DFT results

Task: estimate the LAK result for LuAuGe (P63mc) (r2SCAN structure).
Answer: G/A (ballistic) across (0001) 0.0418 ×10¹⁵ S/m², G/A (ballistic) across (10-10) 0.0636 ×10¹⁵ S/m², G/A (ballistic) across (11-20) 0.0657 ×10¹⁵ S/m² and G/A (ballistic) across (10-11) 0.0604 ×10¹⁵ S/m²

Q: What does ωB97M-V//ωB97X-D3(BJ) give for the gas-phase dissociation CF3CH=CF2⁺ → CF2CHCF2 + F⁺ (parent molecule: 1,1,3,3,3-pentafluoropropene) (remark: not checked against measurements)?
A: The dissociation energy (T = 0 K) is 11.88 eV.

Task: estimate the PBE0-D3(BJ) result for gaseous SiF3(dmae) (dmae: 2-dimethylaminoethoxo).
Answer: Si-F bond distance, center to ligand 1.601 angstrom, Si-O bond distance, center to ligand 1.640 angstrom, Si-N bond distance, center to ligand 2.206 angstrom, IAO net atomic charge on the central silicon atom 1.95 e and Bader charge of the central Si atom 3.30 e

Task: estimate the r2SCAN+SOC result for RuScSi (Pnma) (remark: not checked against measurements).
Answer: A_FS (sum of spin-up and spin-down) 21.8 Å⁻², average Fermi velocity 2.88 ×10⁵ m/s and g(E_F), electronic density of states per atom at the Fermi level 0.844 states/(eV atom)

Q: What does r2SCAN+rVV10 give for polar o-HfO2 with 6.25% of the cations replaced by Fe and 1.56% of the O sites left vacant as compensation (stress-free, one quasi-random Hf30Fe2O63 cell) (remark: not checked against measurements)?
A: The unit-cell parameter a is 5.221 angstrom, the lattice constant b is 5.010 angstrom and the lattice parameter c is 5.048 angstrom.

Task: estimate the HSE06 hybrid DFT result for Mg on Si's site next to interstitial H in 4H-SiC (P63mc) (4H polytype, charge +1, spin 1, on the quasi-cubic site of Si, about Cs symmetry, nucleus: Mg with 4 C at 2.10 to 2.16 Å, part of the defect, 2.13 Å from the atom with the most spin) (remark: the isotropic part lacks core polarization).
Answer: A_iso(²⁵Mg) 12.8 MHz and ²⁵Mg axial hyperfine parameter b (A∥ = a + 2b) 1.66 MHz

Q: What does transition-state theory on HSE06-D3(BJ)//r2SCAN+rVV10 give for the reaction H* + H* → H2(g) (recombinative desorption) at the two atoms of one dimer (Si-H and Si-H) on otherwise Cl-covered Si(001)-2×1 (2.36 nm² cell) (remark: r2SCAN+rVV10 missed its lab check on barriers)?
A: The common logarithm of the reaction rate constant over the barrier (s⁻¹) at T = 400 °C is -5.8, the common logarithm of the reaction rate constant over the barrier (s⁻¹) at T = 600 °C is -1.4, the common logarithm of the reaction rate constant over the barrier (s⁻¹) at T = 800 °C is 1.4 and the common logarithm of the reaction rate constant over the barrier (s⁻¹) at T = 1000 °C is 3.3.

Q: What does transition-state theory on optB88-vdW//r2SCAN+rVV10 give for MoCl5 adsorbed on a full inhibitor layer of acetic acid (bound by AcOH → C2H3O2* + ½ H2; 6.8 per nm²), less one molecule per cell, on bare Co(0001) (1.47 nm² cell, gas at 10 Pa) (remark: not checked against measurements; it binds more strongly between the inhibitors; the adsorbed precursor is ionized, so this holds only at about one per cell; with estimated vibrations)?
A: The lg θ_eq for molecular adsorption at 400 °C, with no reactions considered is -1.0.

Task: estimate the HSE06 hybrid DFT result for a Si atom (bonded to 4 O at 1.59 to 1.77 Å; 3.3 Å from the defect's centre; 2.0 Å into the amorphous SiO2 from the interface) at an O vacancy (charge +2; 1.2 Å into the amorphous Al2O3 from the interface) in a stack of amorphous Al2O3/amorphous SiO2 heterostructure (remark: one small model of the interface; includes a wider rearrangement of the stack).
Answer: q_IAO(Si) in the ground state 1.83 e

Q: What does PBE0-D3(BJ)/SMD//B3LYP-D4 with 12 explicit outer waters give for the aqueous equilibrium [Sb(OH)3] + C2H5NO2 ⇌ [Sb(C2H4NO2)(OH)2(H2O)] (ligand, in any protonation state: glycinate) (remark: not checked against measurements, and ωB97M-V/SMD's mean absolute error on binding constants is 1.8 log units; a species may have a lower form)?
A: The decimal logarithm of the equilibrium constant K at 25 °C is -5.0.

Task: estimate the r2SCAN meta-GGA result for the (110) antiphase boundary in AsGa (F-43m) (after sliding sideways from the ideal structure, under 2% compressive biaxial strain in the plane, repeated every 30 Å) (remark: not checked against measurements).
Answer: theoretical bandgap narrowing 0.288 eV, valence band edge shift with respect to the perfect crystal 0.127 eV and conduction band minimum relative to that of the pristine bulk -0.161 eV

Task: estimate the harmonic transition-state theory on rev-vdW-DF2 result for the reaction MoH2Cp2* → MoHCp2* + H* on Mo(110) precovered with 1.1 (Cp) per nm² (1.75 nm² cell) (remark: this method missed its lab check on clean surfaces' barriers; it may split as it lands; the barrier may be far too high, as the path may not begin at the reactant's lowest pose; only an estimate, as no saddle converged; may be too fast, as any rise to the separated fragments isn't counted).
Answer: base-10 logarithm of the forward reaction rate constant in s⁻¹ at 200 °C 9.8, base-10 logarithm of the forward reaction rate constant in s⁻¹ at 300 °C 10.5 and base-10 logarithm of the forward reaction rate constant in s⁻¹ at 400 °C 11.0

Q: What does DFT-LDA give for polar orthorhombic ZrO2 with Ce substituting for 12.5% of the cations ((111) film at 0% biaxial strain, one quasi-random Zr28Ce4O64 cell, single domain, axis 1 the long one and 3 along the polarization as counted from fluorite) (remark: not checked against measurements)?
A: The C44 is 79 GPa, the C55 is 80 GPa and the C66 is 113 GPa.

Q: What does r2SCAN-D4//ωB97X-D3(BJ) give for RhH(CO)4 + AlCl3 → RhCl(CO)4 + AlHCl2 (gas-phase ligand exchange) (remark: not checked against measurements)?
A: The Δ_rH(298 K) is 149.3 kJ/mol.

Q: What does HSE06 hybrid DFT give for Pca2₁ HfO2 with Al on 3.12% and Ta on 3.12% of the cation sites (stress-free, one quasi-random Hf30AlTaO64 cell)?
A: The ⟨ε^S⟩, static relative permittivity is 21.5, the low-frequency dielectric constant along [100], the long axis, at constant strain is 18.6, the ε_b at fixed strain (static) is 23.4 and the ε_c at fixed strain (static, polar axis) is 22.6.

Task: estimate the CCSD(T)//ωB97X-D3(BJ) result for the gas-phase ion-pair process e⁻ + V(NH2)4 → V(NH2)3⁺ + NH2⁻ + e⁻ (remark: not checked against measurements; some of this molecule's thresholds have a large triples correction).
Answer: thermodynamic threshold (T = 0 K) 9.52 eV

Task: estimate the r2SCAN+rVV10//rev-vdW-DF2 result for CH adlayer on the Al-terminated θ-CuAl2(001) surface (1.46 nm² cell) (remark: not checked against measurements).
Answer: E_f per adsorbate at 0.7 nm⁻² (average, referenced to CH4(g) and H2(g)) 0.80 eV

Q: What does r2SCAN+rVV10//rev-vdW-DF2 give for the reaction Ti(CH3NCH2)(N(CH3)2)2(Cp)* → Ti(N(CH3)2)2(Cp)* + CH3NCH2* on Al-terminated Al3Ti(110) (remark: this method puts whole depositions too far uphill; may include the slab's own magnetism)?
A: The reaction energy E_rxn, non-interacting separate adsorbates is -1.02 eV.

Task: estimate the HISS result for the tin–vacancy complex (Sn_{Ga}–V_{O}) in GaInO4Zn (P2/m) (with its cations ordered, on the O site with 2 Ga + 2 Zn neighbours at a mean 1.99 Å, net spin 0 μB at charge +3 and 1 μB at charge +2, in a metastable form at charge +3) (remark: one charge is never the lowest (negative U); the pair isn't bound at some charges; this method missed its lab check).
Answer: ε(+3/+2) − E_v 1.59 eV and E_c − ε(+3/+2) 2.46 eV

Task: estimate the r2SCAN+rVV10 on rescaled rev-vdW-DF2 geometries result for the Sb_Mo defect 4.1 Å beneath the Si-terminated (110) surface of Mo3Si (remark: the same calculation in rev-vdW-DF2 missed its lab check on pure metals).
Answer: ΔE_sub (Sb from SbH3(g) − 3/2 H2(g), Mo to Mo(s)) 1.81 eV

Q: What does r2SCAN meta-GGA give for O at the Rh(111)/TaN(0001) coincidence interface with N-terminated WC-type TaN (most stable interstitial site, one solute atom per 1.00 nm², matched at 16:13 surface cells, rotated by 13.9°, TaN strained by 1.5% and 1.5%) (remark: not checked against measurements; an idealized interface, with no sites tried inside the TaN)?
A: The E_seg vs. interstitial solute in bulk Rh (E_seg < 0: segregation favored) is -0.27 eV.

Q: What does RPBE//rev-vdW-DF2 give for atomic C adsorbed on Ir(111) precovered with 3.9 C per nm² (1.03 nm² cell) (remark: the same calculation in rev-vdW-DF2 missed its lab check on clean surfaces; the search may have missed a lower arrangement of the layer)?
A: The formation energy w.r.t. CH4(g) + H2(g) is 2.50 eV and the adsorption energy penalty vs. the clean surface (positive = weaker binding) is 0.76 eV.

Q: What does r2SCAN meta-GGA give for the silicon–hydrogen complex (Si_{Ga}–H_{i}) in CuAu-type In0.5Ga0.5As (In and Ga in alternate (001) planes (the real alloy is mostly random), charge 0) (remark: such values missed their lab check, which had only other elements; one k-point can split like atoms by about 0.3 eV)?
A: The mean initial-state In 3d binding energy shift of 2 atoms at 3.1 Å from the defect centre, relative to the pristine crystal is -0.01 eV, the initial-state Ga 2p core-level binding energy shift relative to the pristine crystal for an atom 3.1 Å from the defect center is -0.02 eV, the mean initial-state In 3d binding energy shift of 2 atoms at 4.4 Å from the defect centre, relative to the pristine crystal is 0.07 eV, the mean initial-state Ga 2p binding energy shift of 2 atoms at 4.5 Å from the defect centre, relative to the pristine crystal is 0.04 eV, the mean initial-state In 3d binding energy shift of 2 atoms at 4.5 Å from the defect centre, relative to the pristine crystal is 0.07 eV and the initial-state Ga 2p core-level binding energy shift relative to the pristine crystal for an atom 5.4 Å from the defect center is -0.09 eV.

Q: What does harmonic transition-state theory on rev-vdW-DF2 give for the surface reaction SiCl2_ads → SiCl_ads + Cl_ads on Rh(111) with 15.9 × 10¹⁴ cm⁻² of preadsorbed Si (1.01 nm² cell) (remark: this method missed its lab check on clean surfaces' barriers)?
A: The base-10 logarithm of the forward reaction rate constant in s⁻¹ at 200 °C is 8.2, the base-10 logarithm of the forward reaction rate constant in s⁻¹ at 300 °C is 8.9, the base-10 logarithm of the forward reaction rate constant in s⁻¹ at 400 °C is 9.4, the log₁₀(k_−1/s⁻¹), reverse step, per site with θ = 1 for each reacting adsorbate, T = 300 °C is 10.9 and the log10 of the reactive uptake coefficient per gas-surface collision at T = 300 °C is 0.0.

Q: What does PBEsol on HSE06 geometries give for a titanium-for-silicon substitution (Ti_{Si}) in beta-N4Si3 (P63/m) (charge -1, spin 1/2, about Cs symmetry, nucleus: Ti with 4 N at 1.93 to 1.99 Å, part of the defect and with the most spin)?
A: The integrated spin magnetization in the atom's Voronoi volume is 0.738 electrons.

Task: estimate the ωB97M-V//ωB97X-D3(BJ) result for the gas-phase reaction CoCp(CO) + SiF(OH)(OSiH3)2 → CoH(OSiF(OSiH3)2)Cp(CO) (second reactant: a molecular model of a silanol beside a fluoride; surface modeled: silica) (remark: not checked against measurements).
Answer: Δ‡H at 298 K (triplet PES, referenced to separated reactants) 106.8 kJ/mol

Q: What does CCSD(T)//PBE0-D3(BJ) give for the gas-phase reaction PdCp(allyl) + NH3 → Pd(allyl)(NH2) + CpH (remark: not checked against measurements)?
A: The ΔH_rxn at 298 K is 136.0 kJ/mol.

Task: estimate the r2SCAN meta-GGA result for Al diffusion along the coincidence interface of Cu(111) with C-terminated 3C-SiC(-1-1-1) (matched at 13:9 surface cells, rotated by 13.9°, SiC strained by -1.4% and -1.4%) (remark: this method missed its lab check; an idealized interface).
Answer: migration energy of the Al–vacancy pair on Cu sites along [-101] 0.72 eV and migration energy of the Al–vacancy pair on Cu sites along [1-21] 0.72 eV

Q: What does r2SCAN meta-GGA give for AlAs (F-43m) (in shear on (111) along [11-2], other stresses relaxed)?
A: The Al-As bond length (most elongated bond of this type) under a shear strain of 17.5% is 2.477 angstrom, the Al-As bond length (most elongated bond of this type) under a shear strain of 21% is 2.485 angstrom, the Al-As bond length (most elongated bond of this type) under a shear strain of 24.5% is 2.493 angstrom, the Al-As bond length (most elongated bond of this type) under a shear strain of 28% is 2.502 angstrom, the Al-As bond length (most elongated bond of this type) under a shear strain of 31.5% is 2.512 angstrom and the Al-As bond length (most elongated bond of this type) under a shear strain of 35% is 2.522 angstrom.

Task: estimate the HSE06 hybrid DFT result for a gallium-on-nitrogen antisite defect (Ga_{N}) in wurtzite GaN (P63mc) (charge +2, spin 1, about C3v symmetry, nucleus: N with 4 Ga at 1.92 to 1.95 Å, 6.41 Å from the atom with the most spin, mean of 6 alike) (remark: the sign means little, as η is near 1).
Answer: ¹⁴N nuclear quadrupole coupling constant -0.17 MHz and asymmetry parameter η 0.92

Q: What does LAK + Landauer transport give for the CsCl-type NiAl(110)/12.1 C atoms per nm²/CsCl-type NiAl(110) junction (listed from the bottom up, close-packed rows parallel) (remark: the same calculation in r2SCAN missed its lab check on sharp joins of pure metals; an idealized interface)?
A: The RA product is 1.44 fΩ m², the average electron reflection coefficient is 59.7 % and the Landauer–Büttiker conductance per unit area is 0.4132 ×10¹⁵ S/m².

Q: What does ωB97X-D3(BJ) give for gaseous Rh(Me-amd)(C2H4)2⁻ (doublet, anion of: (N,N'-dimethylacetamidinato)bis(ethylene)rhodium)?
A: The zero-point energy correction is 6.423 eV.